GaAu$_2$Mg (space group #194), (10$\bar{1}$0) surface plane, 11.4 Å film; DFT-PBEsol; E$_{surf}$ 1.4 J/m^2
ordered Hf$_{0.5}$Ti$_{0.5}$Ni, thin film exposing the (11$\bar{2}$0) face, about 8 Å thick (on the ordered crystal's own axes), with Pd for the outermost Ni; DFT-HSE06; density of electronic states g(E) within roughly 0.2 eV on either side of the Fermi level 0.468 states/eV per atom